First-principles data

Gd3AlVS7 (#173); r2SCAN shifted to the HSE06 gap; calculated energy difference ΔE (absorption onset minus band gap): 0.19 eV; optical absorption edge at 10 μm⁻¹ (direct transitions only): 2.86 eV; direct-transition absorption coefficient α(589 nm): 0.00 per μm; ideal solar cell efficiency for a 0.5 μm thick absorber with direct absorption only: 10.9 %
LiPb2BiTe4 (#10); r2SCAN+rVV10 shifted to the HSE06 gap; calculated energy difference ΔE (absorption onset minus band gap): 0.42 eV; optical absorption edge at 10 μm⁻¹ (direct transitions only): 1.20 eV; direct-transition absorption coefficient α(589 nm): 100 per μm; ideal solar cell efficiency for a 0.5 μm thick absorber with direct absorption only: 7.6 %